Simulation summary

We ran HSE12s on PtRh₂Ru (P4/mmm) and found that its density of states within about 0.2 eV of the Fermi level is 0.731 states/eV per atom and its mean Fermi velocity is 6.691 10⁵ m/s.
When AuCa₂Mg₃ (R3̄m) is calculated with DFT (LDA) (remark: doubtful), the density of states within about 0.2 eV of the Fermi level is 0.688 states/eV per atom.
When Ti2Al (I4/mcm) is calculated with DFT-HSE06, the density of states within about 0.2 eV of the Fermi level is 0.631 states/eV per atom.
When MoGaSb (I4mm) (on the lattice of MoAlSb) is calculated with r²SCAN+D3(BJ)+SOC, the density of states within about 0.2 eV of the Fermi level is 0.117 states/eV per atom.
We ran OFR2 on Al₃Cu₄Rh (P3m1) and found that its density of states within about 0.2 eV of the Fermi level is 0.354 states/eV per atom.
We ran DFT (LDA) on As₂Co₂Ta (P3̄m1) (on the lattice of TaCo2P2) and found that its density of states within about 0.2 eV of the Fermi level is 0.513 states/eV per atom.
When anti-CdI2-type dititanium oxide is calculated with DFT-r2SCAN, the density of states within about 0.2 eV of the Fermi level is 0.324 states/eV per atom and the mean Fermi velocity is 4.236 10⁵ m/s.
We ran SCAN on AlLa₃S (Pm3̄m) and found that its density of states within about 0.2 eV of the Fermi level is 0.547 states/eV per atom.